Formula & Space group & Method & Remark & Formation energy [eV atom⁻¹] \\
\hline
Ga$_{2}$PBi & I$\bar{4}$2d & PBEsol & - & -0.13 \\
LaYTl$_{2}$Te$_{2}$S$_{2}$ & P2/m & r²SCAN & - & -1.45 \\
ScIn3GaN5 & R3m & HSE06 & - & -0.37 \\
WMo$_{3}$ & Immm & HSE06 & - & 0.00 \\
Ag6CuNiIn4 & Cm & HSE06 & - & -0.04 \\
In$_{3}$Al$_{3}$P$_{5}$Bi & P3m1 & LDA & - & -0.27 \\
Sc$_{3}$OsRuAu & I4/mmm & r²SCAN & - & -0.71 \\
Ba$_{2}$Zn$_{4}$Al$_{2}$SiGe & Amm2 & PBEsol & - & -0.32 \\
HfSnO4 & C2/m & PBEsol & doubtful: it includes the strain energy of another functional's geometry & -2.46 \\
K$_{4}$Se$_{3}$S & P3m1 & HSE06 & - & -1.03 \\
Cu$_{2}$HgSiSe$_{4}$ & I$\bar{4}$2m & HSE06 & - & -0.42 \\
Lu$_{3}$BiO$_{3}$ & C2/m & r²SCAN & - & -2.98 \\
BaSrNb4O12 & P2/m & BLYP & doubtful: it includes the strain energy of another functional's geometry & -2.88 \\
TiFeCuIn & F$\bar{4}$3m & AM05 & not the ground state & -0.04 \\
Zr$_{3}$WIn$_{2}$C$_{2}$ & P3m1 & PBEsol & - & -0.57 \\
Ag$_{2}$Al & Cm & PET-OMat-S (machine-learned potential) & - & -0.08 \\
VRh$_{2}$Ni & P4/mmm & PBEsol & - & -0.34 \\
CsLiSnBr4Cl2 & C2 & HSE06 & - & -1.36 \\
TlGaCl$_{3}$F$_{3}$ & P1 & PBEsol & - & -1.51 \\
Y4Sc2C3 & C2/m & WC & doubtful: it includes the strain energy of another functional's geometry & -0.38 \\
Ti3Ni3GeSi2 & P-62m & HSE06 & doubtful: it includes the strain energy of another functional's geometry & -0.79 \\
ScHf$_{3}$C$_{2}$S$_{2}$ & P3m1 & rev-vdW-DF2 & - & -1.56 \\
Sc$_{2}$ZrAlC & P4/mmm & MS1 & - & -0.62 \\
Zr2N & P-3m1 & MACE-MPA-0 (machine-learned potential) & - & -1.24 \\
Ga$_{2}$PAs & Pmn2$_{1}$ & r2SCAN+D4+SOC & doubtful: it includes the strain energy of another functional's geometry & -0.48 \\
Ta$_{2}$VRh & P4/mmm & PBEsol & - & -0.29 \\
CsNaMg$_{2}$P$_{2}$ & P4mm & LDA & - & -0.67 \\
Al$_{4}$AsSbBi$_{2}$ & P2/m & LDA & - & 0.01 \\
CuAlO2 & R-3m & GAM & - & -1.39 \\
Ba$_{4}$As$_{2}$HBr & R$\bar{3}$m & PBEsol & - & -1.25 \\
Ti$_{2}$RuMoN$_{2}$ & Imm2 & LDA & doubtful: it includes the strain energy of another functional's geometry & -1.02 \\
Ti4Ni3 & P6/mmm & PBEsol & - & -0.37 \\